{"compound": "VNb3N4", "space_group": "P-6m2", "method": "DFT-r2SCAN", "volume [Å³ per atom]": 10.3}